Simulation summary

- clean m-ZrO<sub>2</sub>(-111), surface O atom (bonded to 2 Zr, and to Ti of the adsorbate; 0.1 Å above the adsorbate-free surface's top heavy atom) beside intact adsorbed Ti(NMe2)4, adsorbed at an areal density of 0.75/nm²: r²SCAN+rVV10 smallest bond length d(O–Zr) 2.09 angstrom, largest bonded O–Zr distance 2.19 angstrom, O–Ti(ads) bond length 2.06 angstrom